Q: What does LDA give for a (1 0 0)-oriented K$_{2}$S$_{3}$ surface (Cmc2$_{1}$) (7.2 Å film)?
A: The ionization potential (IP) is 4.48 eV.

Task: estimate the PET-OMAD-S (machine-learned potential) result for a neutral Cu vacancy in La2Ir2Cu (C2/m) (30-atom cell, from the pure elements).
Answer: energy of formation 1.20 eV

Task: estimate the r²SCAN+rVV10 result for a (0 0 1)-oriented Mn$_{4}$GeS$_{8}$ surface (F$\bar{4}$3m) (4.6 Å film).
Answer: density of states N(E) averaged over approximately E$_{F}$ ± 0.2 eV 0.332 states/eV per atom, spin polarization around the Fermi energy 86.74 % and maximum site-projected spin moment 3.854 μB

Task: estimate the HSE06 result for a neutral Pt vacancy ($\mathrm{V_{Pt}}$) (next to 3 Ni and 9 Pt) in Pt$_{3}$Ni (P$\bar{6}$m2) (36-atom cell, Pt-rich) (remark: doubtful: it includes the strain energy of another functional's geometry).
Answer: energy of formation 1.22 eV

Task: estimate the PET-OMAD-S (machine-learned potential) result for a (1 0 1)-oriented Rb$_{2}$PdBr$_{4}$Cl$_{2}$ surface (I4/mmm) (5.9 Å film).
Answer: surface energy γ 0.06 J/m2

Q: What does PET-MAD-S 1.6+D3(BJ) (machine-learned potential) give for Ge$_{4}$Te$_{3}$SSe$_{4}$ (P1)?
A: The B$_{0}$ is 16 GPa.

Q: What does HSE06 give for Cr2Pd4AgAu (I4/mmm) (remark: doubtful: the cells may be in different spin or electronic states, so their differences needn't come from the stated change)?
A: The magnetic moment is 0.98 μB per atom.

Q: What does r²SCAN+SOC give for an As substitutional on Sn ($\mathrm{As_{Sn}}$) in Ba$_{2}$Sr$_{3}$Ga$_{5}$Sn (P$\bar{6}$m2) (1 in 4) (remark: doubtful)?
A: The density of states N(E) averaged over approximately E$_{F}$ ± 0.4 eV is 0.265 states/eV per atom.

Task: estimate the r2SCAN result for a neutral Mo vacancy ($\mathrm{V_{Mo}}$) (12-fold site) in ordered W$_{0.5}$Mo$_{0.5}$ (R3) (32-atom cell).
Answer: mean radial shift ⟨Δr⟩ of the defect's first neighbours (negative if inward) -0.048 Å and largest host-atom relaxation distance 0.056 Å

Task: estimate the HSE06 result for a (1 1 0)-oriented RuFe$_{2}$Al$_{3}$ surface (P4/mmm) (4.1 Å film) (remark: doubtful: it includes the strain energy of another functional's geometry).
Answer: surface energy γ 1.56 J/m2

Q: What does optB88-vdW give for an Y substitutional on La ($\mathrm{Y_{La}}$) (next to 3 S and 3 Se) in La$_{8}$AsSe$_{4}$S$_{3}$ (R$\bar{3}$m) (1 in 16) (remark: doubtful: it includes the strain energy of another functional's geometry)?
A: The energy of substitution is 0.40 eV.

Q: What does r2SCAN give for a Zr substitutional on Y ($\mathrm{Zr_{Y}}$) in YAu$_{8}$Al$_{2}$ (C2/m) (1 in 4)?
A: The unit cell dimension a is 13.93 Å, the cell length b is 4.277 Å, the c lattice constant is 7.500 Å, the avg. dopant–NN distance (14 neighbors) is 3.124 Å and the atomic volume change ΔΩ/Ω$_{0}$ is -0.949 %.

Q: What does PBEsol give for Li4NbFe3O12 (P2) (remark: not the ground state)?
A: The unit cell dimension a is 4.836 Å, the cell length b is 8.083 Å and the c lattice constant is 4.848 Å.

Task: estimate the LDA result for a neutral H interstitial in MnGe2Cl6 (C2/m) (27-atom cell).
Answer: total spin magnetic moment of the cell 14 μB and maximum site-projected spin moment 4.528 μB

Task: estimate the HSE06 result for a neutral Cu-on-Au antisite ($\mathrm{Cu_{Au}}$) (next to 3 Bi, 2 Cu and 3 Sn) in Au$_{2}$Cu$_{2}$Sn$_{3}$Bi (P3m1) (32-atom cell, from the pure elements) (remark: doubtful: it includes the strain energy of another functional's geometry).
Answer: energy of formation 0.29 eV

Q: What does r2SCAN give for TaTi3Mo2 (P4/mmm)?
A: The density of states N(E) averaged over approximately E$_{F}$ ± 0.4 eV is 1.384 states/eV per atom.

Task: estimate the r2SCAN result for TaNb$_{4}$Ti$_{2}$C$_{7}$ (R$\bar{3}$m).
Answer: density of states N(E) averaged over approximately E$_{F}$ ± 0.4 eV 0.308 states/eV per atom

Q: What does r2SCAN give for Zn substituting for Ag (3-fold site) in Ca2RuAg3O6 (C2/m) (1 in 9) (remark: not the ground state)?
A: The unit cell dimension a is 5.743 Å, the cell length b is 10.02 Å, the c lattice constant is 6.467 Å, the avg. dopant–NN distance (2 neighbors) is 1.827 Å and the atomic volume change ΔΩ/Ω$_{0}$ is -0.598 %.

Q: What does r2SCAN give for ordered Hf$_{1.5}$Ti$_{1.5}$Al (Pmmm)?
A: The unit cell dimension a is 4.200 Å, the cell length b is 4.208 Å and the c lattice constant is 8.299 Å.

Task: estimate the r²SCAN+SOC result for a (1 1 0)-oriented MgSc$_{3}$Ir$_{2}$ surface (P4/mmm) (6.6 Å film) (remark: doubtful).
Answer: density of states N(E) averaged over approximately E$_{F}$ ± 0.2 eV 0.822 states/eV per atom

Q: What does GAM give for RbTiSe$_{2}$ (C2/c)?
A: The computed band gap E$_{g}$ is 0.33 eV.

Task: estimate the HSEsol result for a (11$\bar{2}$0)-oriented ordered AlAs$_{0.25}$Sb$_{0.75}$ surface (P3m1) (6.4 Å film).
Answer: computed band gap E$_{g}$ 1.17 eV

Q: What does PBEsol give for a S substitutional on Br ($\mathrm{S_{Br}}$) (next to 2 Tl) in Cs$_{2}$Tl$_{3}$Br$_{5}$ (C2/m) (1 in 15)?
A: The total spin magnetic moment of the cell is 1 μB and the maximum site-projected spin moment is 0.351 μB.

Task: estimate the PBEsol result for an Al substitutional on Ni ($\mathrm{Al_{Ni}}$) in NbNi$_{2}$Si$_{2}$ (I4/mmm) (1 in 10).
Answer: density of states N(E) averaged over approximately E$_{F}$ ± 0.4 eV 0.427 states/eV per atom